First-principles data

With r²SCAN, we obtain for O on N's site with added H near the interface of Al2O3 on GaN(0001) (depth 4.1 Å in the GaN, Ga-polar (0001) face against Al₂O₃, interface 1) (remark: one site in one model; the passivant doesn't stay bonded at the defect; its depth differs with its charge; not checked against measurements) an E_b,H (positive if bound) w.r.t. interstitial H 5.1 Å into GaN at E_F = E_V(GaN) of 0.39 eV and a ΔE_b (positive if bound) with respect to H_i 5.1 Å deep in the GaN, E_F at midgap(GaN) of 0.39 eV.
With r²SCAN, we obtain for V_N + H near the Al₂SiO₅/GaN(0001) interface (depth 1.5 Å in the GaN, Ga-polar (0001) face against Al₂SiO₅, interface 1) (remark: one site in one model; the defect moves or rebonds away from this site; includes a wider rearrangement of the stack; the passivant doesn't stay bonded at the defect; its depth differs with its charge; not checked against measurements) an E_b,H (positive if bound) w.r.t. interstitial H 5.1 Å into GaN at E_F = E_V(GaN) of 0.47 eV and a ΔE_b (positive if bound) with respect to H_i 5.1 Å deep in the GaN, E_F at midgap(GaN) of 0.47 eV.